{"formula": "pyrrole adsorbed on bare NiAl(110)", "case": "intact molecule, surface coverage 1.08 nm^-2", "xc": "r²SCAN+rVV10", "remark": "this method missed its lab check", "adsorption energy (negative if bound) [eV]": -0.66}